Simulation summary

CuAu-I-type platinum manganese, +2% (001) biaxial strain by PBEsol (remark: doubtful: the run may have ended in a false, metastable or unconverged electronic or spin state) → strain normal to the (001) plane -2.171 %
TaPt2S6 (C2/m) by rev-vdW-DF2 → theoretical band gap 0.00 eV